compound; system; theory; remark; log10 of the rate constant of crossing the barrier in s⁻¹ (from the adsorbed state, 100 °C); log10 of the rate constant of crossing the barrier in s⁻¹ (from the adsorbed state, 200 °C); log10 of the rate constant of crossing the barrier in s⁻¹ (from the adsorbed state, 300 °C); log10 of the rate constant of crossing the barrier in s⁻¹ (from the adsorbed state, 400 °C)
α-cristobalite SiO2(101) surface with 4.9 single silanol groups/nm²; "reaction Mg-O-H* + Ti(OMe)4 → Mg-O-Ti(OMe)3* + MeOH (next cycle's ligand exchange; following O-H* + MgCp2 → O-Mg(C5H5)* + CpH and then O-Mg(C5H5)* + H2O → O-Mg(OH)* + CpH; the grafted Mg is bonded to two O and one OH of the surface), 1.63 nm² cell"; transition-state theory on HSE06-D3(BJ)//r²SCAN+rVV10; "r2SCAN+rVV10 missed its lab check on barriers; the products lie above the transition state; the starting surface has a lower form"; 2.7; 4.8; 6.1; 7.1